WC run on Ni2SSe in I-4m2 finished: formation energy from the elements = -0.1 eV per atom